First-principles data

hexagonal NbBeB in P-6m2, #187 (element: Be, temperature: 1200, vacancies: 2) was studied in PET-MAD, by classical dynamics (remark: an upper limit), where its log₁₀ D_tr of Be (or upper bound) at 1200 K for a vacancy fraction of 2% on its sublattice (universal-potential MD) equals -7.86 cm²/s.